Calculations on MgCrVO5 in C2/c with DFT (r2SCAN) yield a maximum spin magnetic moment on a single atom of 1.850 μ_B.
Calculations on a 2D slab of vanadium diselenide (VSe2) with hybrid DFT (HSE06) (remark: doubtful: the run may have ended in a false, metastable or unconverged electronic or spin state) yield a maximum spin magnetic moment on a single atom of 1.540 μ_B.